DFT results

CaTaNO2 (I4/mcm) by r2SCAN => calculated minimum vertical band gap 1.678 eV; vs expt.: CaTaNO2 (perovskite, Pnma): optical gap 2.4 eV (powder, from absorption onset wavelength, diffuse reflectance)